Simulation summary

| crystal | space group | theory | result |
|---|---|---|---|
| CuPt-ordered Ga0.5Al0.5As | - | GGA-PBEsol | volume 23 Å³/atom |
| LiBGeO4 | I-4, No. 82 | HSE06 hybrid DFT | computed smallest direct gap 6.915 eV |